First-principles data

| Crystal | Case | Functional | Remark | Result |
|---|---|---|---|---|
| H₂O* → OH* + H* on Mo(110) precovered with 15.2 O/nm² | 1.12 nm² surface supercell | harmonic transition-state theory on rev-vdW-DF2 | this method missed its lab check on clean surfaces' barriers; the barrier may be too high, as the path starts above the reactants' lowest state; the surface itself rearranges; the layer rearranges into a higher form than its reference, and a lower one may exist | log10 of the reaction probability per collision from the gas (300 °C, if the layer doesn't block it) -30.4 |
| the reaction Ru(cod)(CO)3* → Ru(cyclo[CCH2CH2CHCHCH2CH2CH])(CO)3* + H* on Ru(0001) | cod: 1,5-cyclooctadiene | harmonic transition-state theory on optB88-vdW//rev-vdW-DF2 | the same calculation in rev-vdW-DF2 missed its lab check on barriers | log10 of the reaction probability per collision from the gas (300 °C) 0.0 |